BaCu in R-3m, Y substituting for Ba, 1 in 14 by r2SCAN+SOC => density of electronic states g(E) within roughly 0.4 eV on either side of the Fermi level 0.784 states/eV per atom
TaSnSe2 in P6_3/mmc, hexagonal, vanadium replacing tantalum, 1/8 substitution by DFT-r2SCAN => length of lattice vector a 3.427 Å, cell parameter along the c axis 18.41 Å, average distance from the dopant site to its 6 nearest neighbors 2.520 Å, relative change in mean atomic volume -0.696 %
alpha-cristobalite silicon(IV) oxide (101) surface in P4_12_12, tetragonal, t_film = 4.1 Å by DFT-HSE06 (remark: doubtful) => surface energy 0.56 J m-2 [measured: SiO2 (amorphous): mean surface energy = 0.26 J/m² (siloxane (Si-O-Si) surface)]
Ti3NSe in Cmcm, orthorhombic, point defect Te_Se, 1/6 substitution by DFT-HSE06 => density of electronic states g(E) within roughly 0.4 eV on either side of the Fermi level 0.443 states/eV per atom